monoclinic Cs$_3$Ho$_2$YS$_6$ (C2/m) by r2SCAN+rVV10 -> average electron effective mass 0.47 mₑ
triclinic C$_{16}$H$_{28}$N$_{10}$NiO$_{10}$ (P$\bar{1}$) by r2SCAN+rVV10 -> average electron effective mass 43.00 mₑ